Simulation summary

At the DFT-r2SCAN level, cubic sodium hexafluoroindate in #225 (remark: doubtful) shows an orientationally averaged effective hole mass (harmonic average) of 2.846 m_e.
At the DFT-PBE level, an isolated sheet of boron nitride (uniaxial Δa/a_0 = +2.4% at fixed transverse dimensions, with a the shortest lattice vector) shows a ⟨d_NN⟩ of 1.456 Å, a height difference Δz between the highest and lowest atoms of 0.000 Å, a smallest first-neighbour distance of boron of 1.456 Å and a first-shell B bond distance (max.) of 1.473 Å.